compound & symmetry & functional & refractive index at 589 nm (along a) & refractive index at 589 nm (along b) & refractive index at 589 nm (along c) \\
\hline
Ba(AsF₆)(BF₄) & Pnma & r²SCAN shifted to the HSE06 gap & 1.38 & 1.38 & 1.39 \\